First-principles data

When orthorhombic magnesium mercury sulfide MgHg2S3 (#36) is calculated with optPBE-vdW, the hole conductivity effective mass (directional harmonic mean) is 0.311 m_e. When an As substitutional on Te (next to 4 Hg) in tetragonal ordered Hg0.5Zn0.5S0.5Te0.5 (#115) (substituted fraction x = 1/8) is calculated with PBEsol (remark: doubtful), the total spin moment ms of the cell is 0.261 μB and the largest local spin magnetic moment μ_spin is 0.060 μB. We ran SCAN on the trigonal cadmium mercury sulfide Cd2HgS3(11-20) surface (#156) (film thickness 8.3 Å) and found that its E_vac − E_VBM is 6.10 eV. We ran r2SCAN on a Ti substitutional on Sn in chalcopyrite ZnSnAs2 (substituted fraction x = 1/8) and found that its cell length a is 5.855 Å, its cell length c is 11.68 Å, its average distance from the dopant site to its 4 nearest neighbors is 2.487 Å and its relative change in volume per atom is -1.048 %. We ran SevenNet-0 (machine-learned potential) on Zr4HfWPd2Si8 (Cm) (remark: doubtful: it relaxed to a cell whose proportions differ from the given one's by over 8%) and found that its isotropic shear modulus μ (Hill approximation) is 37.62 GPa, its Young's modulus E in the Hill approximation is 104.0 GPa, its largest normal-mode wavenumber at the simulation cell's Brillouin-zone center is 382.9 cm-1, its ν (Hill average) is 0.382, its polycrystalline longitudinal sound velocity is 5.156 km/s and its isotropic aggregate VS is 2.256 km/s. We ran r2SCAN on the (001) surface of AuSnSb (P213) (10.0 Å film) and found that its work function is 4.45 eV. When monoclinic GeSi5 (#6) is calculated with HSE06, the computed maximum gap around the Fermi energy is 0.898 eV and the computed HOMO-LUMO gap is 0.898 eV. We ran r2SCAN on monoclinic YScCO (#12) and found that its computed band gap Eg is 0.63 eV. When a 2D form of rhombohedral Mg2SeI2 (#166) (2-layer-thick film) is calculated with HSE06+D3, the cleaving energy is 0.16 J/m2. When a Ru substitutional on Pd (next to 6 Ge, 2 Ni and 2 Pt) in monoclinic platinum palladium nickel germanide PtPd2Ni5Ge8 (#6) (substituted fraction x = 1/4) is calculated with PBEsol, the DOS near EF (about ±0.4 eV) is 0.315 states/eV per atom. When a Te substitutional on S in monoclinic K2MoO2S2 (#15) (substituted fraction x = 1/8) is calculated with PBEsol, the substitution energy is 1.15 eV. We ran vdW-DF2 on a Zn substitutional on Nb (12-fold site) in tetragonal niobium telluride Nb5Te4 (#87) (substituted fraction x = 1/25) (remark: doubtful: it includes the strain energy of another functional's geometry) and found that its substitution energy is -3.14 eV. We ran r²SCAN+SOC on the (100) surface of K2LaReN4 (I-4) (15.2 Å film) and found that its E_vac − E_VBM is 3.68 eV. When an As substitutional on Bi (site 2 of 2) in rhombohedral yttrium bismuth oxide Y3BiO6 (#148) (substituted fraction x = 1/4) is calculated with HSE06, the computed maximum gap around the Fermi energy is 4.055 eV and the computed HOMO-LUMO gap is 4.055 eV. When orthorhombic Cd3Se2Te (#44) is calculated with HISS, the computed Eg^dir is 1.641 eV. When Ba2GeO4 (P21/m) is calculated with r2SCAN, the volume per atom is 18.0 A^3/atom. When AgGaP2Se4S2 (C2) is calculated with LDA, the hole conductivity effective mass (directional harmonic mean) is 0.950 m_e and the median ħω of optical transitions is 4.207 eV. We ran r²SCAN+rVV10 on the tetragonal Mg-Ti compound MgTi(101) surface (#129) (film thickness 8.2 Å) and found that its surface energy is 1.61 J/m2. We ran r²SCAN+D3(BJ) on a neutral missing S atom (site 4 of 5) in monoclinic ordered Hf0.5Ti0.5S1.25Se0.75 (#6) (24-atom host supercell, chemical potentials taken from the elemental phases) and found that its formation energy is 4.06 eV. When a neutral missing Ti atom in tetragonal Ti-Ta-Ru-Al compound TiTaRu4Al2 (#123) (32-atom host supercell) is calculated with r2SCAN, the DOS near EF (about ±0.4 eV) is 0.602 states/eV per atom. When the (100) surface of K2MgGeS4 (C2) (10.6 Å film) is calculated with rMS-RPBEl (remark: doubtful: it includes the strain energy of another functional's geometry), the surface energy is 0.22 J/m2. When monoclinic indium titanium gallium antimonide In3TiGa5Sb9 (#9) (dopants on mutually distant sites) is calculated with LDA (remark: doubtful: the moment doesn't fit the electron count, so bands are partly filled on this k-mesh), the computed maximum gap around the Fermi energy is 0.275 eV and the computed HOMO-LUMO gap is 0.000 eV. We ran MACE-MPA-0 (machine-learned potential) on Pd2Au3In2 (C2/m) (remark: without LO-TO splitting) and found that its highest Γ-point phonon frequency is 145 cm-1. We ran r2SCAN on tetragonal Zr-Ag-In compound ZrAg2In (#99) and found that its formation enthalpy is -0.12 eV/atom.